Simulation summary

Q: What does PBEsol give for a (110) slab of BN in F-43m, cubic (16.6 Å thick film)?
A: The VBM depth below vacuum is 6.74 eV.

Task: estimate the LDA result for the (11-20) surface of Ga2BSbAs2 in P3m1 (9.7 Å film).
Answer: VBM depth below vacuum 5.04 eV

Task: estimate the PBE result for a thin (010)-oriented layer of N$_{2}$OSi$_{2}$ (thickness: approx. 8 Å).
Answer: VBM depth below vacuum 6.54 eV

Q: What does PBE0@PBE give for a (11-20) slab of ordered Mg$_{0.5}$Cd$_{0.5}$Te in R3m, rhombohedral (13.9 Å thick film)?
A: The VBM depth below vacuum is 6.39 eV.

Q: What does LDA give for a (010) slab of ordered AlP$_{0.2}$As$_{0.6}$Sb$_{0.2}$ in Cm, monoclinic (4.1 Å thick film)?
A: The VBM depth below vacuum is 5.76 eV.

Task: estimate the r2SCAN result for a sheet of Si5C3.
Answer: VBM depth below vacuum 4.97 eV

Q: What does PBE give for a (100) slab of CaCdF$_{4}$ in Pmmn, orthorhombic (5.8 Å thick film)?
A: The VBM depth below vacuum is 6.77 eV.

Task: estimate the PBE0 result for a 2D form of BiSbSe$_{4}$Sn in R3m, rhombohedral (2 monolayers) (remark: doubtful).
Answer: VBM depth below vacuum 5.87 eV

Task: estimate the SCAN result for a (010) slab of ordered Hf$_{0.5}$Ti$_{0.5}$O$_{2}$ in P2$_{1}$/m, monoclinic (5.5 Å thick film) (remark: doubtful: the cell's symmetry or starting geometry may have kept it from a lower structure).
Answer: VBM depth below vacuum 7.69 eV

Q: What does r2SCAN give for the (11-20) surface of AlBAs2 in R3m (7.4 Å film)?
A: The VBM depth below vacuum is 5.34 eV.

Task: estimate the PW91 result for a (100) slab of ordered Si$_{0.5}$Ge$_{0.5}$O$_{2}$ in Cmmm, orthorhombic (9.2 Å thick film).
Answer: VBM depth below vacuum 7.85 eV

Q: What does PBEsol give for a (100) slab of theta-Al$_{2}$O$_{3}$ (17.2 Å thick film)?
A: The VBM depth below vacuum is 6.86 eV.